Simulation summary

DFT (PBEsol) predicts that Cs₂AuScH₆ in Cm, no. 8 (remark: without LO-TO splitting) has a highest optical phonon frequency at Γ of 1894 cm^-1.

vdW-DF-cx gives AgNi7 in P4/mmm a magnetic moment per atom of 0.52 μB/atom.

r2SCAN meta-GGA gives BaNiRhP₂ in I-4m2, no. 119 a cell volume per atom of 19.3 Å³/atom.

DFT (PBEsol) predicts that CaAg2SiS4 in I222 (remark: doubtful) has a one-third of the trace of the high-frequency dielectric tensor of 7.314 and a static refractive index n(0) averaged over directions of 2.704.

HSE06 hybrid DFT predicts that TiIrCoIn in F-43m has a N(E) within ~0.2 eV of E_F of 0.263 states/eV per atom, a spin polarization P close to the Fermi level of 97.09 % and a largest local spin magnetic moment μ_spin of 1.724 Bohr magnetons.

r2SCAN+SOC predicts that ordered In₀.₄Ga₀.₄Al₀.₂Sb in R3m, no. 160 has a cell volume per atom of 31.5 Å³/atom.

HSE06 hybrid DFT gives TaZr₂SiC₄ in P3m1, no. 156 (at 4.5 GPa) a lowest zone-centre optic mode frequency (negative when imaginary) of 68.52 cm^-1.

sX-LDA predicts that ordered Cd₀.₅Hg₀.₅S₀.₂₅Se₀.₂₅Te₀.₅ in Cmm2, no. 35 has a computed E_gap of 0.31 eV.